Formula	Symmetry	Method	Remark	Electron effective mass m* [mₑ]
NaIrSe2	R-3m	r2SCAN	-	0.31
HfV3S6	R-3	r2SCAN	doubtful	1.66
Al3InS2Se4	P1	PBEsol	-	0.22
MgCuInTe3	Cm	LDA	-	0.06
Al4PAs3	P-4m2	r2SCAN	-	0.31
LiHfNO	P-6m2	PBEsol	-	0.59
NbVO5	P4/nmm	r2SCAN	doubtful	0.98
Ca2CdSe2F2	P-4m2	r2SCAN	-	0.30
YHTe2	P2_1/m	r2SCAN+D3(BJ)	-	0.63
LiZn2InO4	I-42m	r2SCAN	-	0.26
Ga5BP6	Pmm2	WC	-	0.50
Ag2CdO4	I4_1/a	PBEsol	-	2.78
Sr2YScAg2Se6	Cm	PBEsol	-	0.42
In2Al3As3Sb2	Imm2	EV93	-	0.09
RbKTl2Br2Cl2	P2/m	r2SCAN	-	0.47
HgCdSSe	R3m	HLE16	-	0.13
BSiAsN4	R3	r2SCAN	doubtful	0.68
HfTiPtS6	P3m1	r2SCAN+rVV10+SOC	-	0.95
CsLi2Bi	Pmmn	HSE06	-	0.16
WMo3Te8	Imm2	SOGGA	doubtful	0.49
Al2Si2AsP	Cm	r2SCAN	doubtful	0.34
Mg5STe4	R3m	PBEsol	-	0.22
Tl2SnPbSe3	Cm	HSE06	-	0.18
AgGaGeSe4	I-4	HSE06	-	0.19